Calculated properties

Task: estimate the LDA+U result for CsCdInBr2Cl4 [C2].
Answer: computed VBM–CBM gap 3.2 eV

Task: estimate the HSE06 result for BeCN2 [I-4m2] (+2% uniaxial strain along [001], other dimensions held).
Answer: computed VBM–CBM gap 5.0 eV

Task: estimate the HSEsol result for Cs2K2ZnP2 [R-3m] (+0.75% isotropic strain within the (11-20) plane).
Answer: computed VBM–CBM gap 1.5 eV

Q: What does WC give for TiTaC2 [P4mm]?
A: The computed VBM–CBM gap is 0.0 eV.